Simulation summary

- C1 Ge1 Si9 Sn3 (Cm): DFT (r2SCAN) bulk modulus B0 80 GPa
- Br4 Cs2 Mg1 (I4/mmm): MACE-MPA-0+D3(BJ) (machine-learned potential) bulk modulus B0 18 GPa
- Pt5 Sc2 Zn1 (Pbam): MACE-MPA-0 (machine-learned potential) bulk modulus B0 189 GPa
- ordered Hf₃.₅Zr₀.₅SiC₂ (Cm): PET-MAD-S 1.6 (machine-learned potential) bulk modulus B0 166 GPa